{"compound": "N replacing O, with added F, close to the interface of the a-SiO2/a-InGaZnO4 heterostructure, model no. 2", "system": "z = 3.5 Å into amorphous InGaZnO4, with z = 0 at interface 1", "method": "HSE06", "remark": "one site in one model; its depth differs with its charge; not checked against measurements", "binding energy (positive if bound) relative to interstitial F 7.0 Å into the amorphous InGaZnO4 (Fermi level at the CBM of amorphous InGaZnO4) [eV]": 0.23}